Computed values

DFT (r2SCAN) predicts that Pb₅S₃Se₂ [Immm] has a calculated band gap of 0.5 eV.